First-principles data

Ba3In2O6(001) covered by Ge(100) by r2SCAN+rVV10 with HSE06 band edges -> valence-band offset (film minus the substrate) 2.25 eV, conduction-band offset (film minus the substrate) 0.810 eV
monoclinic Ga2O3(100) covered by cubic CsPbBr3(100) by r2SCAN+rVV10 with HSE06 band edges -> valence-band offset (film minus the substrate) 2.86 eV, conduction-band offset (film minus the substrate) -0.281 eV
SrTiO3(110) covered by Cu2SnS3(010) by r2SCAN+rVV10 with HSE06 band edges -> valence-band offset (film minus the substrate) 2.68 eV, conduction-band offset (film minus the substrate) -0.0500 eV
Pnma SrCaSi(100) on F-43m CdSe(110) by r2SCAN+rVV10 with HSE06 band edges -> valence-band offset (film minus the substrate) 1.66 eV, conduction-band offset (film minus the substrate) 1.12 eV
RbLaO2(0001) covered by hexagonal Si3N4(0001) by r2SCAN+rVV10 with HSE06 band edges -> valence-band offset (film minus the substrate) -1.62 eV, conduction-band offset (film minus the substrate) -0.574 eV
F-43m AlP(110) on P4mm BaTiO3(110) by r2SCAN+rVV10 with HSE06 band edges -> valence-band offset (film minus the substrate) 2.85 eV, conduction-band offset (film minus the substrate) 1.83 eV
CaTiO3(010) covered by Na2Te(110) by r2SCAN+rVV10 with HSE06 band edges -> valence-band offset (film minus the substrate) 2.44 eV, conduction-band offset (film minus the substrate) 1.23 eV
MgAl2C2(0001) covered by ThO2(111) by r2SCAN+rVV10 with HSE06 band edges -> valence-band offset (film minus the substrate) -3.86 eV, conduction-band offset (film minus the substrate) -0.351 eV